Calculated properties

Within HSE06, rhombohedral Pu3Rb3S8U (space group R-3m) is found to have a calculated Eg of 2.22 eV. Within HSE06, tetragonal Br2IIn3 (space group I4/mmm) is found to have a calculated Eg of 1.26 eV. monoclinic CCa2Ge2Ru2 (space group C2/m) was studied in HSE06, where its calculated Eg equals 0.00 eV. Pd9AgZn2 (space group P4/mmm) was studied in r2SCAN, where its calculated Eg equals 0.00 eV. monoclinic C4H8Cl2CuN2O4 (space group C2/c) was studied in HSE06, where its calculated Eg equals 3.18 eV. Within HSE06, monoclinic FInMo2O7 (space group P2/c) is found to have a calculated Eg of 3.85 eV. In experiments on O4SbTa (phase not stated), the band gap is 3.7 eV (powder). Within HSE06, monoclinic O4SbTa (space group Pc) is found to have a calculated Eg of 3.51 eV. tetragonal GeIn2N4Zn (space group I-42m) was studied in GW (G₀W₀@r2SCAN), where its calculated Eg equals 1.52 eV.